Relaxed structures from a DFT study of Ta on Si's site at the C core of the 90° Shockley partial in SiC (F-43m)

They can include metastable forms and reference structures, such as a clean host or a free molecule. Learned potentials proposed many of the starting structures, and made any amorphous part.

The defect in the dipole's cell (C288Si287Ta, net moment 0.9 μB), relaxed in r2SCAN:
576
Lattice="15.0888 -15.1411 0.0158 16.9147 15.1411 -0.0209 0 0 12.3218" pbc="T T T"
Si 17.457 -12.285 0.011
C 12.052 -10.416 0.01
Si 13.833 -9.779 0.01
C 8.442 -7.88 0.017
C 13.819 -7.885 0.007
Si 15.6 -7.254 0.007
Si 20.9 -7.254 0.006
C 15.632 -5.366 0.008
C 20.924 -5.377 0.009
Si 6.602 -4.694 0.011
Si 17.41 -4.731 0.012
C 22.752 -2.896 0.028
C 27.849 -2.918 0.01
C 6.525 -2.802 0.006
C 17.531 -2.844 0.002
Si 2.876 -2.195 0.011
Si 14.031 -2.199 0.001
C 2.615 -0.308 0.032
C 14.296 -0.316 0.002
Si 0.811 0.322 0.004
Si 6.051 0.36 0.017
C 16.281 2.212 -0.003
C 27.266 2.158 0.006
Si 18.081 2.845 -0.006
Si 29.043 2.831 -0.006
Si 12.828 2.893 -0.001
C 18.156 4.736 0
C 23.549 4.686 0.029
C 12.87 4.762 0.006
Si 25.351 5.334 0.005
Si 9.352 5.368 -0.005
Si 14.634 5.374 0.002
Si 19.951 5.358 0.004
C 9.353 7.221 0.015
C 14.64 7.254 0.006
C 19.969 7.256 0.002
Si 11.117 7.843 0.027
Si 16.406 7.887 0
Si 21.758 7.89 0.007
C 16.368 9.775 -0.004
C 21.732 9.792 -0.004
Si 12.85 10.354 0.016
Si 18.132 10.41 -0.007
C 18.032 12.299 -0.015
Si 14.476 12.909 -0.016
Si 22.695 -4.779 0.078
Si 10.917 0.494 0.137
Si 23.541 2.763 0.066
C 11.111 9.709 0.068
Si 24.524 -2.317 0.178
C 25.058 -0.497 0.609
Si 8.817 0.501 1.165
C 26.592 -0.495 1.317
C 9.409 -2.733 1.448
C 13.051 -12.936 1.547
C 14.736 -10.407 1.548
C 20.03 -10.366 1.53
Si 16.503 -9.771 1.548
C 11.127 -7.887 1.547
C 16.488 -7.885 1.545
C 21.777 -7.881 1.538
Si 12.925 -7.254 1.548
Si 18.255 -7.249 1.544
C 12.96 -5.354 1.548
C 18.284 -5.368 1.544
C 7.549 -5.296 1.547
Si 9.367 -4.661 1.508
Si 14.762 -4.729 1.547
C 20.144 -2.865 1.539
C 14.874 -2.838 1.547
Si 11.338 -2.154 1.525
Si 16.688 -2.201 1.54
C 22.171 -0.375 1.49
C 16.936 -0.316 1.525
Si 18.757 0.317 1.498
Si 30.175 0.313 1.512
C 3.26 2.229 1.533
C 13.651 2.218 1.54
C 18.962 2.204 1.528
C 8.45 2.316 1.466
Si 15.429 2.848 1.54
Si 20.792 2.812 1.533
Si 4.982 2.903 1.516
Si 10.205 2.936 1.526
C 15.499 4.737 1.542
C 20.848 4.715 1.543
C 26.243 4.667 1.539
C 10.226 4.785 1.543
Si 6.696 5.4 1.508
Si 11.996 5.373 1.547
Si 17.279 5.369 1.54
C 17.294 7.261 1.541
C 22.668 7.255 1.549
Si 13.757 7.869 1.55
Si 19.074 7.893 1.54
C 19.044 9.789 1.536
Si 15.474 10.395 1.539
Si 20.824 10.432 1.535
C 15.374 12.28 1.525
Si 17.113 12.931 1.524
C 16.887 14.822 1.519
Si 14.813 -12.295 1.55
Si 11.129 -9.803 1.552
Si 23.548 -7.3 1.559
Si 7.545 -7.229 1.559
C 23.548 -5.449 1.583
Si 25.3 -4.839 1.634
Si 20.053 -4.747 1.551
C 3.826 -2.811 1.555
Si 21.915 -2.26 1.558
Si 26.969 -2.329 1.557
Si 5.612 -2.144 1.568
C 5.336 -0.256 1.613
C 11.759 -0.302 1.589
Si 3.481 0.343 1.564
Si 13.504 0.325 1.558
Si 26.267 2.731 1.553
Si 22.654 5.333 1.568
C 11.997 7.238 1.561
C 13.728 9.747 1.555
C 25.265 -2.996 1.717
C 24.382 2.11 1.657
Si 23.918 0.239 1.87
C 9.094 -0.278 2.893
Si 8.602 -2.106 3.021
C 29.279 -0.337 3.011
Si 21.334 0.279 3.017
Si 27.403 0.266 2.965
Si 7.58 2.944 3.014
C 7.581 4.801 3.042
C 15.714 -12.926 3.089
Si 17.464 -12.286 3.092
C 12.049 -10.423 3.089
C 17.394 -10.402 3.087
Si 13.832 -9.782 3.087
Si 19.147 -9.76 3.081
C 8.441 -7.883 3.096
C 13.82 -7.889 3.086
C 19.129 -7.887 3.082
Si 15.602 -7.256 3.085
Si 20.891 -7.272 3.079
Si 10.235 -7.23 3.084
C 15.639 -5.367 3.083
C 20.899 -5.414 3.084
C 10.254 -5.304 3.071
Si 22.663 -4.841 3.093
Si 12.076 -4.705 3.086
Si 17.421 -4.731 3.082
Si 6.654 -4.636 3.093
C 22.673 -3.015 3.087
C 27.851 -2.905 3.103
C 12.162 -2.808 3.095
C 17.529 -2.846 3.079
C 6.646 -2.668 3.091
Si 2.869 -2.197 3.089
Si 14.021 -2.191 3.089
Si 19.314 -2.216 3.075
C 2.624 -0.306 3.087
C 14.298 -0.31 3.111
C 19.545 -0.33 3.055
Si 0.823 0.324 3.071
Si 10.869 0.341 3.091
Si 16.104 0.324 3.085
C 11.02 2.231 3.06
C 16.288 2.213 3.077
C 21.657 2.163 3.095
C 27.242 2.163 3.065
C 5.823 2.352 3.068
Si 12.795 2.849 3.076
Si 18.087 2.844 3.072
Si 29.031 2.82 3.061
C 12.853 4.731 3.084
C 18.162 4.738 3.078
C 23.546 4.685 3.128
Si 25.351 5.331 3.086
Si 9.347 5.391 3.074
Si 14.625 5.359 3.082
Si 19.958 5.363 3.082
C 9.345 7.246 3.084
C 14.636 7.242 3.086
C 19.978 7.268 3.08
Si 11.115 7.841 3.103
Si 16.403 7.882 3.081
Si 21.773 7.907 3.085
C 11.1 9.695 3.132
C 16.368 9.77 3.078
C 21.764 9.831 3.075
Si 12.837 10.356 3.096
Si 18.131 10.407 3.074
C 18.028 12.297 3.065
Si 14.469 12.917 3.056
Si 6.015 0.5 3.215
Si 23.53 2.763 3.185
Si 24.355 -2.344 3.269
C 23.845 -0.512 3.731
Si 8.108 0.507 4.249
C 22.303 -0.494 4.401
C 26.733 -0.381 4.548
C 8.44 2.319 4.549
C 13.037 -12.939 4.622
Si 14.807 -12.3 4.628
C 14.732 -10.411 4.628
C 20.029 -10.363 4.63
Si 11.147 -9.78 4.629
Si 16.5 -9.774 4.626
C 11.137 -7.874 4.623
C 16.484 -7.888 4.625
C 21.778 -7.879 4.62
Si 18.252 -7.253 4.621
Si 23.548 -7.289 4.63
Si 7.544 -7.23 4.637
Si 12.931 -7.249 4.624
C 12.965 -5.355 4.62
C 18.279 -5.374 4.621
C 23.548 -5.43 4.626
C 7.549 -5.3 4.633
Si 20.046 -4.76 4.614
Si 9.364 -4.664 4.623
Si 14.765 -4.729 4.621
C 20.129 -2.887 4.617
C 3.808 -2.83 4.623
C 14.88 -2.843 4.622
C 9.402 -2.736 4.619
Si 21.896 -2.316 4.6
Si 26.962 -2.272 4.631
Si 16.689 -2.201 4.617
Si 5.577 -2.145 4.628
C 16.939 -0.317 4.62
Si 3.419 0.335 4.646
Si 13.44 0.337 4.647
Si 18.737 0.321 4.6
Si 30.154 0.31 4.571
C 3.253 2.229 4.622
C 13.64 2.22 4.621
C 18.95 2.21 4.616
Si 15.427 2.845 4.617
Si 20.772 2.828 4.618
Si 26.337 2.81 4.637
Si 4.978 2.909 4.619
Si 10.199 2.892 4.597
C 15.497 4.734 4.622
C 20.841 4.726 4.626
C 26.278 4.712 4.622
C 10.222 4.758 4.606
Si 22.647 5.345 4.648
Si 6.698 5.398 4.592
Si 11.991 5.363 4.625
Si 17.278 5.365 4.619
C 11.994 7.231 4.637
C 17.293 7.257 4.621
C 22.665 7.262 4.63
Si 13.756 7.863 4.626
Si 19.073 7.888 4.62
C 13.728 9.739 4.625
C 19.04 9.782 4.614
Si 15.473 10.396 4.615
Si 20.818 10.423 4.614
C 15.372 12.286 4.602
Si 17.113 12.933 4.602
C 16.889 14.824 4.584
Si 25.308 -4.827 4.679
C 25.279 -2.976 4.74
Si 11.295 -2.156 4.652
C 5.163 -0.282 4.681
C 11.578 -0.272 4.695
C 24.555 2.143 4.741
Si 24.988 0.264 4.952
C 7.825 -0.284 5.96
Si 21.505 0.277 6.038
Si 22.69 -4.774 6.13
Si 19.319 -2.209 6.142
Si 8.322 -2.139 6.093
C 19.633 -0.332 6.099
C 29.361 -0.34 6.126
Si 27.568 0.265 6.081
C 21.688 2.168 6.134
C 5.874 2.256 6.144
Si 7.589 2.929 6.101
C 7.58 4.788 6.127
Si 9.351 5.37 6.141
C 9.351 7.224 6.143
C 18.032 12.299 6.146
Si 14.475 12.909 6.143
C 15.707 -12.927 6.17
Si 17.457 -12.285 6.172
C 12.052 -10.416 6.171
C 17.393 -10.398 6.168
Si 13.833 -9.779 6.17
Si 19.145 -9.743 6.161
C 8.442 -7.88 6.177
C 13.818 -7.885 6.167
C 19.134 -7.868 6.163
Si 15.6 -7.254 6.165
Si 20.899 -7.254 6.155
Si 10.239 -7.24 6.164
C 15.632 -5.366 6.162
C 20.922 -5.377 6.161
C 10.27 -5.329 6.151
Si 6.602 -4.694 6.172
Si 12.087 -4.716 6.162
Si 17.409 -4.731 6.153
C 22.75 -2.893 6.174
C 27.849 -2.918 6.167
C 6.525 -2.802 6.167
C 12.194 -2.826 6.161
C 17.529 -2.844 6.157
Si 2.876 -2.195 6.172
Si 14.031 -2.199 6.163
C 2.615 -0.308 6.193
C 14.296 -0.316 6.164
Si 0.811 0.322 6.165
Si 16.094 0.323 6.152
Si 6.051 0.36 6.177
C 16.281 2.212 6.159
C 27.266 2.157 6.166
C 11.074 2.342 6.154
Si 18.081 2.845 6.155
Si 23.541 2.763 6.224
Si 29.042 2.831 6.154
Si 12.829 2.893 6.161
C 18.157 4.736 6.162
C 23.549 4.686 6.189
C 12.87 4.762 6.167
Si 25.351 5.335 6.165
Si 14.635 5.374 6.164
Si 19.951 5.358 6.165
C 14.64 7.254 6.167
C 19.969 7.257 6.163
Si 11.116 7.843 6.175
Si 16.406 7.887 6.161
Si 21.758 7.89 6.168
C 11.105 9.71 6.194
C 16.368 9.775 6.157
C 21.733 9.792 6.157
Si 12.847 10.354 6.16
Si 18.132 10.41 6.154
Si 24.523 -2.318 6.327
Si 10.917 0.494 6.299
C 25.056 -0.499 6.768
Si 8.817 0.501 7.326
C 26.591 -0.494 7.477
C 23.608 -5.482 7.592
C 9.409 -2.733 7.609
C 22.168 -0.361 7.641
C 8.45 2.317 7.626
C 13.05 -12.936 7.707
Si 14.812 -12.296 7.711
C 14.735 -10.408 7.709
C 20.029 -10.368 7.691
Si 11.129 -9.803 7.712
Si 16.501 -9.773 7.707
C 11.128 -7.888 7.707
C 16.484 -7.887 7.705
C 21.775 -7.881 7.696
Si 12.926 -7.254 7.708
Si 18.248 -7.252 7.699
Si 23.558 -7.334 7.688
Si 7.545 -7.229 7.72
C 12.961 -5.355 7.708
C 18.264 -5.369 7.692
C 7.55 -5.296 7.708
Si 9.367 -4.661 7.669
Si 14.764 -4.73 7.705
Si 20.018 -4.737 7.671
C 20.136 -2.86 7.691
C 3.825 -2.812 7.716
C 14.876 -2.839 7.708
Si 26.974 -2.326 7.713
Si 11.338 -2.154 7.687
Si 16.689 -2.203 7.699
Si 21.896 -2.233 7.672
Si 5.612 -2.144 7.729
C 16.938 -0.318 7.686
Si 3.481 0.342 7.724
Si 13.504 0.325 7.72
Si 18.758 0.316 7.657
Si 30.174 0.312 7.672
C 3.259 2.228 7.694
C 13.651 2.218 7.702
C 18.963 2.203 7.689
Si 26.268 2.731 7.713
Si 15.429 2.848 7.701
Si 20.793 2.811 7.693
Si 4.982 2.901 7.676
Si 10.204 2.94 7.686
C 15.499 4.737 7.704
C 20.848 4.714 7.704
C 26.243 4.667 7.7
C 10.222 4.792 7.699
Si 22.654 5.333 7.728
Si 6.695 5.393 7.666
Si 11.994 5.376 7.706
Si 17.279 5.368 7.702
C 11.992 7.242 7.718
C 17.293 7.261 7.702
C 22.668 7.255 7.71
Si 13.754 7.87 7.708
Si 19.074 7.892 7.702
C 13.719 9.748 7.71
C 19.043 9.789 7.697
Si 15.47 10.395 7.698
Si 20.824 10.432 7.696
C 15.372 12.28 7.685
Si 17.112 12.931 7.684
C 16.887 14.821 7.679
Si 25.34 -4.835 7.765
C 5.336 -0.256 7.774
C 11.759 -0.301 7.75
C 24.382 2.112 7.817
C 25.265 -2.995 7.874
Si 23.918 0.245 8.023
C 9.094 -0.278 9.054
Si 27.404 0.267 9.125
C 15.712 -12.928 9.25
C 12.048 -10.423 9.25
C 17.389 -10.407 9.248
Si 13.831 -9.783 9.248
Si 19.14 -9.772 9.241
C 13.819 -7.89 9.247
C 19.113 -7.9 9.243
Si 15.6 -7.257 9.246
Si 20.87 -7.309 9.239
Si 10.235 -7.23 9.245
C 15.637 -5.369 9.245
C 20.764 -5.44 9.242
C 10.255 -5.304 9.232
Si 12.078 -4.705 9.247
Si 17.415 -4.732 9.243
C 22.655 -2.92 9.232
C 17.531 -2.849 9.24
Si 2.869 -2.197 9.25
Si 19.312 -2.215 9.235
Si 8.602 -2.106 9.182
C 2.623 -0.306 9.248
C 19.548 -0.332 9.216
C 29.278 -0.337 9.172
Si 0.822 0.322 9.231
Si 16.105 0.322 9.246
Si 21.335 0.28 9.179
C 11.018 2.235 9.221
C 16.289 2.212 9.239
C 27.241 2.163 9.226
C 5.822 2.352 9.229
Si 18.088 2.843 9.234
Si 29.031 2.82 9.221
Si 7.579 2.943 9.175
Si 12.794 2.851 9.237
C 12.85 4.734 9.245
C 18.162 4.737 9.239
C 7.58 4.801 9.203
Si 25.351 5.331 9.247
Si 9.346 5.389 9.235
Si 14.623 5.36 9.243
Si 19.958 5.361 9.243
C 14.632 7.244 9.246
C 9.34 7.253 9.244
C 19.979 7.267 9.241
Si 16.401 7.882 9.242
Si 21.773 7.907 9.246
C 16.364 9.771 9.238
C 21.764 9.831 9.236
Si 18.128 10.407 9.235
C 18.027 12.297 9.226
Si 14.469 12.917 9.217
Si 17.461 -12.29 9.253
C 8.441 -7.883 9.257
Ta 22.682 -4.886 9.265
Si 6.654 -4.637 9.254
C 27.85 -2.904 9.264
C 12.164 -2.808 9.256
C 6.646 -2.668 9.252
Si 14.023 -2.192 9.251
C 14.3 -0.311 9.272
Si 10.869 0.343 9.252
C 21.659 2.162 9.256
Si 23.531 2.764 9.347
C 23.547 4.685 9.289
Si 11.116 7.842 9.264
C 11.095 9.699 9.293
Si 12.84 10.358 9.257
Si 24.384 -2.321 9.43
Si 6.015 0.5 9.376
C 23.846 -0.502 9.897
Si 8.108 0.508 10.411
C 22.309 -0.486 10.569
C 26.735 -0.38 10.71
Si 30.154 0.31 10.732
C 8.439 2.32 10.71
C 16.889 14.824 10.745
C 13.036 -12.939 10.783
Si 14.806 -12.301 10.789
C 14.731 -10.412 10.79
C 20.028 -10.364 10.791
Si 11.148 -9.78 10.791
Si 16.498 -9.776 10.788
C 11.137 -7.874 10.784
C 16.481 -7.89 10.787
C 21.778 -7.877 10.782
Si 18.245 -7.257 10.788
Si 23.563 -7.326 10.825
Si 7.544 -7.23 10.798
Si 12.931 -7.249 10.786
C 12.967 -5.355 10.782
C 18.259 -5.377 10.795
C 7.549 -5.3 10.793
Si 20.012 -4.753 10.815
Si 9.364 -4.664 10.783
Si 14.767 -4.73 10.786
C 20.125 -2.886 10.784
C 3.808 -2.83 10.784
C 14.883 -2.844 10.784
C 9.402 -2.735 10.78
Si 21.883 -2.299 10.802
Si 26.968 -2.269 10.797
Si 11.296 -2.156 10.812
Si 16.692 -2.203 10.781
Si 5.577 -2.145 10.789
C 5.163 -0.282 10.842
C 16.941 -0.319 10.781
Si 3.419 0.334 10.807
Si 13.44 0.337 10.807
Si 18.739 0.319 10.764
C 3.253 2.229 10.783
C 13.64 2.22 10.781
C 18.951 2.208 10.777
Si 15.427 2.845 10.777
Si 20.773 2.826 10.781
Si 26.338 2.811 10.799
Si 4.978 2.907 10.781
Si 10.198 2.895 10.759
C 15.497 4.735 10.782
C 20.841 4.724 10.788
C 26.278 4.712 10.783
C 10.218 4.764 10.771
Si 22.648 5.345 10.81
Si 6.697 5.392 10.756
Si 11.989 5.365 10.788
Si 17.278 5.365 10.78
C 11.99 7.234 10.801
C 17.292 7.257 10.781
C 22.665 7.262 10.791
Si 13.754 7.864 10.789
Si 19.073 7.888 10.781
C 13.722 9.74 10.791
C 19.039 9.782 10.775
Si 15.47 10.396 10.777
Si 20.818 10.423 10.775
C 15.371 12.286 10.764
Si 17.113 12.932 10.763
C 23.621 -5.471 10.944
Si 25.353 -4.824 10.876
C 25.279 -2.975 10.906
C 11.578 -0.271 10.855
C 24.556 2.145 10.903
Si 24.992 0.269 11.121
C 7.825 -0.284 12.121
Si 21.507 0.275 12.217
Si 27.569 0.265 12.245
C 15.708 -12.927 12.331
C 17.393 -10.398 12.329
Si 19.145 -9.743 12.324
C 19.134 -7.868 12.324
Si 10.239 -7.24 12.325
C 10.27 -5.329 12.312
Si 12.087 -4.716 12.323
C 12.194 -2.826 12.321
Si 19.322 -2.211 12.319
Si 8.322 -2.139 12.254
C 19.634 -0.333 12.264
C 29.362 -0.34 12.288
Si 16.094 0.323 12.312
C 21.689 2.166 12.299
C 5.874 2.256 12.306
C 11.074 2.342 12.314
Si 7.589 2.929 12.263
C 7.58 4.788 12.29
